Calculated properties

- TiO2 (anatase, 8 f.u.) with 2 of the Ti sites occupied by Al and 1 of the O sites vacant, lowest arrangement found, (001) film at -2% biaxial strain, space group P1, the ideal anatase cell's axes a ≤ b: DFT (LDA) (remark: the same calculation in r2SCAN+rVV10 missed its lab check; the anatase cell may be better seen as another phase, as it has trigonal-prismatic sites; the anatase cell is partly reconstructed; functionals give different forms of the anatase cell; r2SCAN+rVV10 missed a lab check of how strain shifts anatase's soft mode) polar soft-mode frequency ωSM along a 328 cm^-1
- Ruddlesden-Popper Sr4Hf3O10, (001) film at 0% biaxial strain, space group P21/c, the ideal Ruddlesden-Popper cell's axes a ≤ b: DFT-PBEsol (remark: the same calculation in r2SCAN+rVV10 missed its lab check; the Ruddlesden-Popper cell can't hold tilts that may lower it; r2SCAN+rVV10 missed a lab check of how strain shifts anatase's soft mode) polar soft-mode frequency ωSM along a 120 cm^-1, b-axis soft-mode frequency 120 cm^-1, frequency of the c-polarised soft phonon 143 cm^-1, soft-mode share of the a-axis lattice permittivity 0.17, soft-mode fraction of the ionic dielectric constant along b 0.17, soft-mode dielectric strength normalised to the sum over all polar phonons (E ∥ c) 0.17
- perovskite SrZrO3 with 2 Ta for Zr and 1 Sr vacancy in 8 formula units, lowest arrangement found, stress-free, space group P1, pseudocubic axes a ≤ b ≤ c: DFT-PBEsol (remark: the same calculation in r2SCAN+rVV10 missed its lab check; the cell is polar, so this may be a frozen ferroelectric's response) polar soft-mode frequency ωSM along a 201 cm^-1, b-axis soft-mode frequency 90 cm^-1, frequency of the c-polarised soft phonon 208 cm^-1, soft-mode share of the a-axis lattice permittivity 0.26, soft-mode fraction of the ionic dielectric constant along b 0.07, soft-mode dielectric strength normalised to the sum over all polar phonons (E ∥ c) 0.13
- CaO:Sr (rock salt, 4 Sr_Ca in 16 f.u.), one quasi-random cell, stress-free, space group Fmm2, pseudocubic axes a ≤ b ≤ c: DFT (LDA) (remark: the same calculation in r2SCAN+rVV10 missed its lab check) polar soft-mode frequency ωSM along a 224 cm^-1, b-axis soft-mode frequency 224 cm^-1, frequency of the c-polarised soft phonon 225 cm^-1, soft-mode share of the a-axis lattice permittivity 0.21, soft-mode fraction of the ionic dielectric constant along b 0.21, soft-mode dielectric strength normalised to the sum over all polar phonons (E ∥ c) 0.56
- MgO:Cd (rock salt, 4 Cd_Mg in 16 f.u.), one quasi-random cell, stress-free, space group P1, pseudocubic axes a ≤ b ≤ c: DFT (LDA) (remark: the same calculation in r2SCAN+rVV10 missed its lab check) polar soft-mode frequency ωSM along a 319 cm^-1, b-axis soft-mode frequency 157 cm^-1, frequency of the c-polarised soft phonon 273 cm^-1, soft-mode share of the a-axis lattice permittivity 0.10, soft-mode fraction of the ionic dielectric constant along b 0.10, soft-mode dielectric strength normalised to the sum over all polar phonons (E ∥ c) 0.14
- perovskite BaTiO3 with 4 Ba replaced by Sr and 4 Ti by Zr in a supercell of 8 formula units, one quasi-random cell, stress-free, space group P1, pseudocubic axes a ≤ b ≤ c: DFT-PBEsol (remark: the same calculation in r2SCAN+rVV10 missed its lab check; the cell is polar, so this may be a frozen ferroelectric's response) polar soft-mode frequency ωSM along a 58 cm^-1, b-axis soft-mode frequency 108 cm^-1, frequency of the c-polarised soft phonon 67 cm^-1, soft-mode share of the a-axis lattice permittivity 0.23, soft-mode fraction of the ionic dielectric constant along b 0.17, soft-mode dielectric strength normalised to the sum over all polar phonons (E ∥ c) 0.15
- PbTiO3 perovskite, (110) film at -2% biaxial strain, space group Pm, pseudocubic axes a ≤ b: r2SCAN+rVV10 (remark: this method missed its lab check; the cell is polar, so this may be a frozen ferroelectric's response; r2SCAN+rVV10 missed a lab check of how strain shifts anatase's soft mode) polar soft-mode frequency ωSM along a 80 cm^-1, b-axis soft-mode frequency 80 cm^-1, frequency of the c-polarised soft phonon 74 cm^-1, soft-mode share of the a-axis lattice permittivity 0.76, soft-mode fraction of the ionic dielectric constant along b 0.26, soft-mode dielectric strength normalised to the sum over all polar phonons (E ∥ c) 0.81
- BaTiO3 perovskite, Ba site shared with 1 Bi and 1 K per 8 formula units, lowest arrangement found, stress-free, space group Cm, pseudocubic axes a ≤ b ≤ c: r2SCAN+rVV10 (remark: this method missed its lab check; functionals give different space groups; the cell is polar, so this may be a frozen ferroelectric's response) polar soft-mode frequency ωSM along a 48 cm^-1, b-axis soft-mode frequency 48 cm^-1, frequency of the c-polarised soft phonon 158 cm^-1, soft-mode share of the a-axis lattice permittivity 0.46, soft-mode fraction of the ionic dielectric constant along b 0.46, soft-mode dielectric strength normalised to the sum over all polar phonons (E ∥ c) 0.10
- perovskite SrZrO3 supercell of 8 formula units with 1 Zr replaced by Sc and another 1 by Nb, lowest arrangement found, stress-free, space group P-1, pseudocubic axes a ≤ b ≤ c: DFT-PBEsol (remark: the same calculation in r2SCAN+rVV10 missed its lab check; its force constants are noisier than usual) polar soft-mode frequency ωSM along a 117 cm^-1, b-axis soft-mode frequency 101 cm^-1, frequency of the c-polarised soft phonon 101 cm^-1, soft-mode share of the a-axis lattice permittivity 0.16, soft-mode fraction of the ionic dielectric constant along b 0.10, soft-mode dielectric strength normalised to the sum over all polar phonons (E ∥ c) 0.11
- Ruddlesden-Popper phase Ba4Ti3O10, stress-free, space group Fmm2, the ideal Ruddlesden-Popper cell's axes a ≤ b: r2SCAN+rVV10 (remark: this method missed its lab check; the cell is polar, so this may be a frozen ferroelectric's response) polar soft-mode frequency ωSM along a 169 cm^-1, b-axis soft-mode frequency 169 cm^-1, frequency of the c-polarised soft phonon 119 cm^-1, soft-mode share of the a-axis lattice permittivity 0.30, soft-mode fraction of the ionic dielectric constant along b 0.30, soft-mode dielectric strength normalised to the sum over all polar phonons (E ∥ c) 0.17
- perovskite BaTiO3 with 6 Ba replaced by Nd and 6 Ti by Al in a supercell of 8 formula units, one quasi-random cell, stress-free, space group Ama2, pseudocubic axes a ≤ b ≤ c: DFT (LDA) (remark: the same calculation in r2SCAN+rVV10 missed its lab check) polar soft-mode frequency ωSM along a 175 cm^-1, b-axis soft-mode frequency 172 cm^-1, frequency of the c-polarised soft phonon 172 cm^-1, soft-mode share of the a-axis lattice permittivity 0.28, soft-mode fraction of the ionic dielectric constant along b 0.19, soft-mode dielectric strength normalised to the sum over all polar phonons (E ∥ c) 0.19
- perovskite CaTiO3 with 1 In for Ti and 1 Nb for Ti in 8 formula units, lowest arrangement found, stress-free, space group P1, pseudocubic axes a ≤ b ≤ c: DFT (LDA) (remark: the same calculation in r2SCAN+rVV10 missed its lab check; the cell is polar, so this may be a frozen ferroelectric's response) polar soft-mode frequency ωSM along a 58 cm^-1, b-axis soft-mode frequency 58 cm^-1, frequency of the c-polarised soft phonon 92 cm^-1, soft-mode share of the a-axis lattice permittivity 0.14, soft-mode fraction of the ionic dielectric constant along b 0.28, soft-mode dielectric strength normalised to the sum over all polar phonons (E ∥ c) 0.10